With DFT (PBE), we obtain for a Ge-for-Ga substitution (Ge<sub>Ga</sub>) in a sheet of GaSe (substituted fraction x = 1/18) (remark: doubtful: the moment doesn't fit the electron count, so bands are partly filled on this k-mesh) a net spin moment of the cell of 0.500 μB and a largest spin moment on one atom of 0.050 μB.
Calculations on a neutral Li interstitial (Li<sub>i</sub>) in Cd<sub>4</sub>Hg<sub>2</sub>S<sub>3</sub>Se<sub>3</sub> (P3m1) (36-atom supercell) with PBE+D3(BJ) (remark: doubtful) yield a net spin moment of the cell of 0.462 μB and a largest spin moment on one atom of 0.061 μB.
Calculations on Cu substituting for Mg (site 2 of 2) in MgZn2O3 (P3m1) (1 in 6) with PBE+D3 yield a net spin moment of the cell of 1 μB and a largest spin moment on one atom of 0.745 μB.
With r2SCAN meta-GGA, we obtain for a neutral Al-on-P antisite defect (Al<sub>P</sub>) in AlPO<sub>4</sub> (I-4) (biaxially strained by -1% in the (001) plane, cell of 30 atoms) a net spin moment of the cell of 2 μB and a largest spin moment on one atom of 0.394 μB.
Calculations on an In-for-W substitution (In<sub>W</sub>) in 2H-WSe<sub>2</sub> (substituted fraction x = 1/8) with DFT-LDA (remark: doubtful) yield a net spin moment of the cell of 0.030 μB and a largest spin moment on one atom of 0.004 μB.
Calculations on an In-for-Zn substitution (In<sub>Zn</sub>) (site 3 of 5) in CdZn<sub>5</sub>S<sub>6</sub> (P3m1) (substituted fraction x = 1/15) with HSE06 hybrid DFT (remark: doubtful) yield a net spin moment of the cell of 0.500 μB and a largest spin moment on one atom of 0.179 μB.
With r2SCAN meta-GGA, we obtain for an Y-for-Hf substitution (Y<sub>Hf</sub>) in Li<sub>6</sub>Hf<sub>2</sub>O<sub>7</sub> (C2/c) (substituted fraction x = 1/4) a net spin moment of the cell of 1 μB and a largest spin moment on one atom of 0.245 μB.
With DFT (PBEsol), we obtain for a neutral Ge-site vacancy (V<sub>Ge</sub>) in ordered Ge<sub>0.25</sub>Si<sub>0.75</sub> (Pmn2<sub>1</sub>) (biaxially strained by +1.5% in the (001) plane, cell of 32 atoms) (remark: doubtful: the moment doesn't fit the electron count, so bands are partly filled on this k-mesh) a net spin moment of the cell of 0.516 μB and a largest spin moment on one atom of 0.053 μB.
With r2SCAN meta-GGA, we obtain for a neutral Mg-site vacancy (V<sub>Mg</sub>) in wurtzite MgO (36-atom supercell) a net spin moment of the cell of 2 μB and a largest spin moment on one atom of 0.385 μB.
Calculations on a B-for-Si substitution (B<sub>Si</sub>) (4-fold site) in ordered Ge<sub>1.5</sub>Si<sub>1.5</sub>N<sub>4</sub> (Imm2) (substituted fraction x = 1/6) with DFT-LDA (remark: doubtful) yield a net spin moment of the cell of 0.000 μB and a largest spin moment on one atom of 0.000 μB.
Calculations on C substituting for N (next to 3 Al and 1 Sc) in ScAl2N3 (P63mc) (4.17% C) with r2SCAN meta-GGA yield a net spin moment of the cell of 1 μB.
With mBJ, we obtain for a neutral Si-site vacancy (V<sub>Si</sub>) (site 3 of 3) in SnSi<sub>3</sub>CGe<sub>3</sub> (P1) (32-atom supercell) (remark: doubtful: the moment doesn't fit the electron count, so bands are partly filled on this k-mesh) a net spin moment of the cell of 1.576 μB and a largest spin moment on one atom of 0.383 μB.